DFT results

Formula & Symmetry & Theory & Result \\
\hline
ordered Si$_{2.5}$Ge$_{0.5}$C$_2$ & I$\bar{4}$, no. 82 & DFT (PBEsol) & elastic constant C33 316.8 GPa; elastic constant C44 180.0 GPa; Poisson's ratio (Hill average) 0.185; Vickers hardness (empirical estimate) 21.25 GPa; longitudinal speed of sound in a polycrystal 10.03 km/s; transverse speed of sound in a polycrystal 6.238 km/s \\
CoAl$_5$ & P4/mmm, no. 123 & DFT (PBEsol) & elastic constant C33 166.6 GPa; elastic constant C44 34.87 GPa; Drude plasma energy (mean over directions) 6.535 eV; Drude plasma energy (in the basal plane) 7.014 eV; Drude plasma energy (along c) 5.454 eV; resistivity times mean free path, ρλ (mean over directions) 9.658 10⁻¹⁶ Ω m² \\
KNa2YCl6 & R3 & r2SCAN meta-GGA & elastic constant C33 28.28 GPa; elastic constant C44 9.61 GPa; Poisson's ratio (Hill average) 0.324; longitudinal speed of sound in a polycrystal 3.661 km/s; transverse speed of sound in a polycrystal 1.868 km/s; elastic Debye temperature 204.8 K \\
YLuCuO$_2$ & I4mm, no. 107 & DFT (PBEsol) & elastic constant C33 139.7 GPa; elastic constant C44 11.92 GPa; Poisson's ratio (Hill average) 0.338 \\
In$_2$AlBSb$_4$ & P$\bar{4}$2m, no. 111 & DFT (PBEsol) & elastic constant C33 79.03 GPa; elastic constant C44 34.51 GPa; highest zone-centre vibration of the computed cell 458.1 cm⁻¹; Poisson's ratio (Hill average) 0.289; Vickers hardness (empirical estimate) 4.061 GPa; longitudinal speed of sound in a polycrystal 4.055 km/s \\
YCuRh$_2$C & P4/mmm, no. 123 & DFT (PBEsol) & elastic constant C33 222.4 GPa; elastic constant C44 21.81 GPa; Poisson's ratio (Hill average) 0.398; longitudinal speed of sound in a polycrystal 5.257 km/s; transverse speed of sound in a polycrystal 2.164 km/s; elastic Debye temperature 303.4 K \\
TaNiGe & P63mc & DFT (PBEsol) & elastic constant C33 277.8 GPa; elastic constant C44 93.99 GPa; Drude plasma energy (mean over directions) 2.719 eV; Drude plasma energy (in the basal plane) 1.480 eV; Drude plasma energy (along c) 4.219 eV; resistivity times mean free path, ρλ (mean over directions) 21.97 10⁻¹⁶ Ω m² \\
InGaBi2 & I-42d & DFT (PBEsol) & elastic constant C33 53.08 GPa; elastic constant C44 22.38 GPa; Poisson's ratio (Hill average) 0.308; longitudinal speed of sound in a polycrystal 2.917 km/s; transverse speed of sound in a polycrystal 1.536 km/s; elastic Debye temperature 156.8 K \\
HfMo$_3$S$_6$Te$_2$ & P3m1, no. 156 & rVV10 & elastic constant C33 56.85 GPa; elastic constant C44 9.86 GPa; Poisson's ratio (Hill average) 0.280 \\
BaZn2AlSn & I4mm & DFT (PBEsol) & elastic constant C33 85.23 GPa; elastic constant C44 22.04 GPa; Drude plasma energy (mean over directions) 4.630 eV; Drude plasma energy (in the basal plane) 4.744 eV; Drude plasma energy (along c) 4.393 eV; resistivity times mean free path, ρλ (mean over directions) 17.68 10⁻¹⁶ Ω m² \\
ordered TaW$_{0.5}$Mo$_{0.5}$C$_2$ & P3m1, no. 156 & DFT (PBEsol) & elastic constant C33 777.5 GPa; elastic constant C44 199.0 GPa; Poisson's ratio (Hill average) 0.266; longitudinal speed of sound in a polycrystal 6.729 km/s; transverse speed of sound in a polycrystal 3.801 km/s; elastic Debye temperature 568.8 K \\
BaHgIn$_3$ & I$\bar{4}$m2, no. 119 & HISS & elastic constant C33 71.86 GPa; elastic constant C44 16.20 GPa; Poisson's ratio (Hill average) 0.311; longitudinal speed of sound in a polycrystal 2.861 km/s; transverse speed of sound in a polycrystal 1.498 km/s; elastic Debye temperature 161.8 K \\
ordered Mg$_{0.5}$Zn$_{0.5}$Se & R$\bar{3}$m, no. 166 & DFT (PBEsol) & elastic constant C33 133.0 GPa; elastic constant C44 33.10 GPa; Poisson's ratio (Hill average) 0.292; longitudinal speed of sound in a polycrystal 4.750 km/s; transverse speed of sound in a polycrystal 2.574 km/s; elastic Debye temperature 318.6 K \\
Hf3TaBi2P2 & P3m1 & DFT (PBEsol) & elastic constant C33 198.5 GPa; elastic constant C44 109.9 GPa; Poisson's ratio (Hill average) 0.273; longitudinal speed of sound in a polycrystal 4.224 km/s; transverse speed of sound in a polycrystal 2.360 km/s; elastic Debye temperature 286.9 K \\
Ti$_2$Pt$_2$NiCuAl$_2$ & P$\bar{4}$m2, no. 115 & HSEsol & elastic constant C33 220.4 GPa; elastic constant C44 25.65 GPa; Poisson's ratio (Hill average) 0.429; longitudinal speed of sound in a polycrystal 4.862 km/s; transverse speed of sound in a polycrystal 1.709 km/s; elastic Debye temperature 241.4 K \\
Ge3Si2C & P3m1 & HSE06 hybrid DFT & elastic constant C33 239.6 GPa; elastic constant C44 63.42 GPa; Poisson's ratio (Hill average) 0.223; Vickers hardness (empirical estimate) 10.07 GPa; longitudinal speed of sound in a polycrystal 6.543 km/s; transverse speed of sound in a polycrystal 3.908 km/s \\
Al4AsTe3 & I4/mmm & DFT-LDA & elastic constant C33 112.9 GPa; elastic constant C44 28.28 GPa; Poisson's ratio (Hill average) 0.275; longitudinal speed of sound in a polycrystal 4.670 km/s; transverse speed of sound in a polycrystal 2.602 km/s; elastic Debye temperature 306.2 K \\
CoFe$_8$ & I4/mmm, no. 139 & DFT (PBEsol) & elastic constant C33 481.3 GPa; elastic constant C44 271.3 GPa; Poisson's ratio (Hill average) 0.241; longitudinal speed of sound in a polycrystal 7.844 km/s; transverse speed of sound in a polycrystal 4.579 km/s; elastic Debye temperature 705.0 K \\
Ta$_4$AlGe & I422, no. 97 & DFT (PBEsol) & elastic constant C33 344.0 GPa; elastic constant C44 139.1 GPa; Drude plasma energy (mean over directions) 3.693 eV; Drude plasma energy (in the basal plane) 2.933 eV; Drude plasma energy (along c) 4.869 eV; resistivity times mean free path, ρλ (mean over directions) 14.41 10⁻¹⁶ Ω m² \\
RhCuAl$_3$ & I4mm, no. 107 & DFT (PBEsol) & elastic constant C33 137.6 GPa; elastic constant C44 47.78 GPa; Poisson's ratio (Hill average) 0.354; longitudinal speed of sound in a polycrystal 5.662 km/s; transverse speed of sound in a polycrystal 2.688 km/s; elastic Debye temperature 375.6 K \\
HfPtGa & P6$_3$/mmc, no. 194 & optB88-vdW & elastic constant C33 184.3 GPa; elastic constant C44 40.91 GPa; Poisson's ratio (Hill average) 0.343; longitudinal speed of sound in a polycrystal 4.049 km/s; transverse speed of sound in a polycrystal 1.978 km/s; elastic Debye temperature 256.4 K \\
NaCaCdInBr$_6$ & R3, no. 146 & DFT (PBEsol) & elastic constant C33 29.53 GPa; elastic constant C44 9.01 GPa; highest zone-centre vibration of the computed cell 190.3 cm⁻¹; energy of mixing from NaCa2InBr6 and NaCd2InBr6 in the R3 structure 6.055 meV/atom; Poisson's ratio (Hill average) 0.367; longitudinal speed of sound in a polycrystal 2.913 km/s \\
thallium(I) nitrate & R3m, no. 160 & DFT (PBEsol) & elastic constant C33 13.29 GPa; elastic constant C44 4.02 GPa; Poisson's ratio (Hill average) 0.367; longitudinal speed of sound in a polycrystal 2.140 km/s; transverse speed of sound in a polycrystal 0.981 km/s; elastic Debye temperature 128.4 K \\
BeCdZn2S4 & I-42m & B3LYP+SOC & elastic constant C33 94.07 GPa; elastic constant C44 47.82 GPa; Poisson's ratio (Hill average) 0.279; longitudinal speed of sound in a polycrystal 5.489 km/s; transverse speed of sound in a polycrystal 3.039 km/s; elastic Debye temperature 370.0 K \\